* low-density a-InGaZnO4 (ρ = 4.75 g/cm³), O atom (bonded to 1 In, 1 Ga and 2 Zn at 1.90 to 2.48 Å), pristine structure from quench run 2: HSE06 on r2SCAN geometries (remark: such values missed their lab check; a learned potential made the glass) electric quadrupole coupling constant C_Q of the O-17 nucleus 3.08 MHz
* a-In–Ga–Zn–O with cation ratio In:Ga:Zn = 1:2:1, O atom (bonded to 1 In, 2 Ga and 1 Zn at 1.89 to 2.26 Å), pristine structure from quench run 4: HSE06 on r2SCAN geometries (remark: such values missed their lab check; a learned potential made the glass) electric quadrupole coupling constant C_Q of the O-17 nucleus 4.08 MHz
* amorphous In-Ga-Zn oxide (In:Ga:Zn = 1:3:2), O atom (bonded to 2 Ga and 1 Zn; 2.84 Å from the defect) at an O vacancy holding one H (charge +1; as H on metal; the missing O was bonded to 3 Ga; nearest metals Ga at 1.7 Å, Ga at 2.0 Å, Ga at 2.2 Å, Ga at 3.5 Å and Ga at 3.5 Å): HSE06 on r2SCAN geometries (remark: such values missed their lab check; a learned potential made the glass) electric quadrupole coupling constant C_Q of the O-17 nucleus 5.22 MHz
* amorphous In-Ga-Zn oxide (In:Ga:Zn = 2:1:1), O atom (bonded to 1 In, 1 Ga and 1 Zn at 1.80 to 2.17 Å), defect-free, quenched sample 3: r2SCAN with semicore states (remark: such values missed their lab check; a learned potential made the glass) electric quadrupole coupling constant C_Q of the O-17 nucleus 3.85 MHz
* a-In–Ga–Zn–O with cation ratio In:Ga:Zn = 1:1:2, O atom (bonded to 2 In and 2 Zn; 3.29 Å from the defect) at interstitial H (charge +1; as a hydroxyl; nearest metals Zn at 2.3 Å, In at 2.6 Å, In at 2.8 Å, Ga at 2.8 Å and Zn at 3.3 Å): LAK on r2SCAN geometries (remark: such values missed their lab check; a learned potential made the glass) electric quadrupole coupling constant C_Q of the O-17 nucleus 2.46 MHz
* a-In–Ga–Zn–O with cation ratio In:Ga:Zn = 10:1:1, O atom (bonded to 4 In; 3.84 Å from the defect) at interstitial H (charge +1; as a hydroxyl; nearest metals In at 2.6 Å, In at 2.7 Å, In at 2.7 Å, Ga at 2.9 Å and In at 3.0 Å): r²SCAN (remark: such values missed their lab check; a learned potential made the glass) electric quadrupole coupling constant C_Q of the O-17 nucleus 2.14 MHz, EFG asymmetry parameter η 0.72
* indium gallium oxide (amorphous, 3 In per 1 Ga), O atom (bonded to 2 In and 1 Ga; to 3 In and 1 Ga without the defect; 1.94 Å from the defect) at an O vacancy (charge +2; the missing O was bonded to 4 In; nearest metals In at 2.0 Å, In at 2.2 Å, In at 2.3 Å, In at 3.0 Å and Ga at 3.2 Å): r²SCAN (remark: such values missed their lab check; a learned potential made the glass) electric quadrupole coupling constant C_Q of the O-17 nucleus 3.63 MHz, EFG asymmetry parameter η 0.48
* a-In–Ga–Zn–O with cation ratio In:Ga:Zn = 2:1:2, O atom (bonded to 1 In, 2 Ga and 1 Zn; 2.80 Å from the defect) at an O vacancy holding one H (charge +1; as H on metal; the missing O was bonded to 2 Ga and 1 Zn; nearest metals Ga at 1.8 Å, Zn at 2.1 Å, Ga at 2.3 Å, Zn at 2.9 Å and In at 3.2 Å): r²SCAN (remark: such values missed their lab check; a learned potential made the glass) electric quadrupole coupling constant C_Q of the O-17 nucleus 3.05 MHz, EFG asymmetry parameter η 0.35